| compound | symmetry | functional | remark | result |
|---|---|---|---|---|
| intermetallic LaMg2NiAl | P4/mmm | DFT-r2SCAN | - | E_f -0.3 eV/atom |
| SrHf3As4 (strontium hafnium arsenide) | P63/mmc | DFT-r2SCAN | - | mean atomic volume 22 Å³ per atom |
| Sc8NSe4S3 | R-3m | DFT-r2SCAN | - | D(E_F) 0.44 per eV per atom |
| C13H16N4OS | P-1 | r2SCAN+rVV10 | - | d_NN(C–S) 1.68 angstrom |
| intermetallic Zn28In | I-43m | DFT-r2SCAN | - | E_f 0.1 eV/atom |
| sternbergite (AgFe2S3) | - | DFT-r2SCAN | - | mean combined spin moment of each Fe atom and the polarization it induces 3.81 Bohr magnetons |
| SrSb5 (strontium antimonide) | C2/m | r2SCAN+rVV10 | - | energy width ΔE of the hyperbolic window 0.00 eV; average interband dielectric loss factor ε″ over the 800–2500 nm band 54 |
| SrEu2NpO6 (strontium europium neptunium oxide) | C2/m | r2SCAN+U | - | net magnetic moment μ 0.0 μ_B/atom |
| Li2Pb2NpO6 (lithium lead neptunium oxide) | P-3 | r2SCAN+rVV10 | - | conduction-band effective mass parallel to the ab plane 2.5 m0; conduction-band effective mass along c 0.97 m0 |
| Ba3S4Br2 | C2/c | r2SCAN+rVV10 | - | mean atomic volume 31 Å³ per atom |
| C24H26Cl14N4Si | C2/m | DFT-HSE06 | - | theoretical min. direct gap 3.88 eV; theoretical band gap with SOC 3.87 eV |
| NbRuRhGe (niobium ruthenium rhodium germanide) | I-4m2 | DFT-r2SCAN | - | d_NN(Nb–Rh) 2.72 angstrom; d_NN(Nb–Ru) 2.72 angstrom; d_NN(Ru–Ge) 2.72 angstrom |
| Tb2NpN4 (terbium neptunium nitride) | Pbam | DFT-HSE06 | 4f levels left out | theoretical min. direct gap 2.63 eV |
| YRh3Ga2 | P6/mmm | DFT-r2SCAN | - | number of electrons in occupied 4p states per Ga atom 2.1; band center ε_4p − E_F of occupied Ga states -3.38 eV |
| intermetallic Mg14TiCu | Amm2 | DFT-r2SCAN | - | electric field gradient V_zz at Ti -1.09 ×10²¹ V/m²; quadrupole asymmetry parameter for titanium 0.12; absolute value of the nuclear quadrupole coupling constant of titanium 6.51 MHz; highest nuclear quadrupole resonance frequency of titanium 1.39 MHz; electric field gradient V_zz at Cu -2.71 ×10²¹ V/m²; quadrupole asymmetry parameter for copper 0.28 |
| Sr2GeSb2 | P21/c | r2SCAN+rVV10 shifted to the HSE06 gap | - | refractive index approximately perpendicular to (001) at a wavelength of 589 nm 3.45; index of refraction at 589 nm along a principal axis tilted 10° from a 3.69; refractive index n along [010] at λ = 589 nm 3.64 |
| ErBiI6 (erbium bismuth iodide) | C2 | r2SCAN+rVV10 | 4f levels left out | energy above the convex hull 3 meV/atom; D_calc 5.56 g cm⁻³; formation enthalpy with spin-orbit coupling -1.008 eV/atom |
| NaPb2ScCl8 | P2/m | r2SCAN+rVV10 shifted to the HSE06 gap | - | photon energy at which the direct absorption coefficient reaches 1 μm⁻¹ 4.30 eV; theoretical excess of the optical onset over the energy gap 0.09 eV; photon energy at which the direct absorption coefficient reaches 10 μm⁻¹ 4.56 eV; direct contribution to the absorption coefficient at 589 nm 0.00 per μm; photovoltaic efficiency limit of a 0.5 μm film from direct optical transitions 0.0 % |
| intermetallic ScMg14In | P4/mmm | DFT-r2SCAN | - | CIELAB lightness L* 93; CIELAB a* (+ red, − green) 1; CIELAB b* 0.00; CIELAB chroma C* 1 |
| intermetallic K4HgBi2 | R-3m | r2SCAN+rVV10 | - | ⟨V_Bader⟩(K) 27.8 Å³; ⟨V_Bader⟩(Hg) 50.0 Å³; ⟨V_Bader⟩(Bi) 72.7 Å³ |
| RbLiHg2F8 | P-1 | DFT-r2SCAN | - | m_e* (DOS) 17 m0; effective density of states in the conduction band at 300 K 1.7e+21 cm^-3; energy of the next same-spin conduction band above the lowest conduction band 2.98 eV; effective mass of a hole (m*_h) 14 m0; hole density-of-states effective mass 11 m0; hole effective density of states (Nv) at 300 K 9.6e+20 cm^-3 |
| TlNiFe2Cl8 (thallium nickel iron chloride) | Cm | r2SCAN+U+rVV10 | - | electron effective mass 15.00 m0 |
| Y2AgZn5 | Cmcm | DFT-r2SCAN | - | smallest zinc–zinc separation d_min 2.47 angstrom; d_NN(Ag–Zn) 2.55 angstrom; d_NN(Y–Zn) 3.04 angstrom |
| C24H34CoN2O10 | P-1 | r2SCAN+rVV10 | - | energy separation to the next valence band of the same spin 0.04 eV; energy offset to the valence-band maximum of the other spin channel 0.29 eV |
| C7H8AgN3O4 | P-1 | r2SCAN+rVV10 | - | number of electrons in occupied 4d states per Ag atom 9.8; occupied Ag 4d band center relative to the valence band maximum -2.05 eV; number of electrons in occupied 2p states per C atom 2.6; occupied C 2p band center relative to the valence band maximum -5.74 eV; number of electrons in occupied 2p states per O atom 4.6; occupied O 2p band center relative to the valence band maximum -4.00 eV |
| Sm2MoO6 | C2/c | DFT-r2SCAN | - | compression modulus 119 GPa |
| K4Pu2Br9 (potassium plutonium bromide) | P-3c1 | r2SCAN+U | - | absolute difference between majority- and minority-spin VBM energies 3.40 eV; CBM offset between the two spin channels 1.60 eV |
| intermetallic TiFeNi14 | P4/mmm | DFT-r2SCAN | - | D(E_F) 1.13 per eV per atom |
| CrPSeS3 | C2/m | r2SCAN+rVV10 shifted to the HSE06 gap | - | index of refraction at 589 nm for light polarized perpendicular to the ab-plane 2.62; refractive index n along [010] at λ = 589 nm 3.12; refractive index at 589 nm for light polarized along a 3.16 |
| intermetallic LaCu6 | P21/c | DFT-r2SCAN | - | energy width ΔE of the hyperbolic window 0.00 eV; average interband dielectric loss factor ε″ over the 800–2500 nm band 52 |
| La2Cu4AuGe3 | P-4m2 | DFT-r2SCAN | - | ⟨V_Bader⟩(La) 21.5 Å³; ⟨V_Bader⟩(Cu) 14.7 Å³; ⟨V_Bader⟩(Au) 22.2 Å³; ⟨V_Bader⟩(Ge) 20.1 Å³ |
| Na3Mn(CO3)(PO4) | P21/m | r2SCAN+U | - | net magnetic moment μ 0.0 μ_B/atom |